DFT results

When Bi at the Al position in corundum (alumina) (charge -1, spin 1/2, about C3 symmetry, nucleus: O with 3 Al at 1.81 to 1.91 Å and 1 Bi at 2.14 Å, 2.14 Å from the atom with the most spin, mean of 3 alike) is calculated with r²SCAN on HSE06 geometries, the CQ(¹⁷O) is -2.18 MHz and the site spin magnetisation (Voronoi-cell integration) is 0.027 electrons.
When Rh at the Hf position in m-hafnium oxide (charge 0, spin 1/2, about C1 symmetry, nucleus: O with 3 Hf at 2.08 to 2.13 Å, 2.67 Å from the atom with the most spin) is calculated with r²SCAN on HSE06 geometries, the CQ(¹⁷O) is 0.79 MHz and the site spin magnetisation (Voronoi-cell integration) is 0.075 electrons.